First-principles data

According to PBEsol+D3(BJ), neutral Al_{P} (site 3 of 4) in ordered Ga₁.₅Al₀.₅NP (No. 1) (vs. pure elements, 32 atoms/cell) (remark: doubtful: it includes the strain energy of another functional's geometry) has a defect formation energy of 1.97 eV.
At the HSE level, neutral Ti_{Pd} in Ti₂PdAl₈ (No. 123) (vs. pure elements, 44 atoms/cell) (remark: doubtful: it includes the strain energy of another functional's geometry) shows a defect formation energy of 3.13 eV.
At the GGA-PBEsol level, neutral Oᵢ in RbZn₄P₃ (No. 166) (vs. pure elements, 32 atoms/cell) shows a defect formation energy of -2.01 eV.
According to r2SCAN+SOC, neutral Scᵢ in Sc₆GeSe₂S₃ (No. 12) (vs. pure elements, 36 atoms/cell) (remark: doubtful: it includes the strain energy of another functional's geometry) has a defect formation energy of 4.64 eV.